* rock-salt CaO (Fm-3m), +3% uniaxial strain along [110], other dimensions held: DD-RSH-CAM calculated bandgap energy 6.88 eV [lab value: unstrained CaO (NaCl type, Fm-3m): band gap = 7.0 eV (approximate value)]
* BaCaSbBr (R-3m): hybrid DFT (HSE06) calculated bandgap energy 2.60 eV
* Sc2PBi (P63/mmc), +1.5% biaxial strain in the (11-20) plane, other dimensions held: HISS calculated bandgap energy 0.00 eV
* Ca2RuIrGaSi (Pmm2): hybrid DFT (HSE06) calculated bandgap energy 0.00 eV
* W2CoIr3 (R-3m): LDA (VWN) (remark: not the ground state) calculated bandgap energy 0.00 eV
* Ni2RhAl (P4/mmm), in the unit cell of Pt2RhAl: r²SCAN+SOC calculated bandgap energy 0.00 eV
* Ge4S2SeTe (Cm), at 0.5 GPa: B3LYP calculated bandgap energy 0.96 eV
* BaGaGe (P-6m2), in the unit cell of BaAuGe: LDA (VWN) calculated bandgap energy 0.00 eV
* CoIr3Sb4Se4 (R3): hybrid DFT (HSE06) calculated bandgap energy 1.60 eV
* Pd3TeS5 (Cm): vdW-DF-cx calculated bandgap energy 0.00 eV
* Sn5C4Ge (Cm): DFT (LDA) calculated bandgap energy 0.00 eV
* CsHS (P21/m): evGW0@r²SCAN calculated bandgap energy 5.91 eV
* Ir2SnPb3 (Pn-3m), under +3% shear between [001] and [110]: r²SCAN+SOC calculated bandgap energy 0.00 eV
* HfCoNiSi3 (R3m), +1% biaxial strain parallel to (0001): hybrid DFT (HSE06) calculated bandgap energy 0.00 eV
* CsKAuP (P21/m), at 2 GPa: B3LYP calculated bandgap energy 1.82 eV
* Pb6Se3TeS2 (C2/m): DFT (LDA) (remark: doubtful: the gap is so narrow that the bands may be crossed or inverted) calculated bandgap energy 0.14 eV
* MgHg3ZnTe5 (R3m), under uniaxial strain of -2.4% in the [11-20] direction: mTASK calculated bandgap energy 0.38 eV
* CsRbAuSb (P21/m): hybrid DFT (HSE06) calculated bandgap energy 1.51 eV
* Cu3Zn2Al (Cmmm), in the unit cell of Au3Zn2Al: HSE03 calculated bandgap energy 0.00 eV
* AgMnInS3 (P1), +2% biaxial strain parallel to (001): PBEsol+DMFT calculated bandgap energy 0.97 eV
* Hf4N (Cmmm), in the unit cell of Ti4N: DFT (LDA) calculated bandgap energy 0.00 eV
* ZrRh3 (R-3m): hybrid DFT (HSE06) calculated bandgap energy 0.00 eV
* Sc5Ga3N8 (Pmmm): GW (G0W0 from HSE06) calculated bandgap energy 1.92 eV
* Al4BAs4Sb (R3m), in the unit cell of Ga4BAs4Sb: hybrid DFT (HSE06) calculated bandgap energy 0.00 eV